Simulation summary

With PBEsol, we obtain for a neutral iridium monovacancy (next to 4 Co, 3 Ir and 5 Ni) in Ir<sub>2</sub>Co<sub>5</sub>Ni<sub>3</sub> in Cm, No. 8 (30-atom cell, μ<sub>i</sub> = μ<sub>i</sub>(pure element)) a formation enthalpy of 1.69 eV.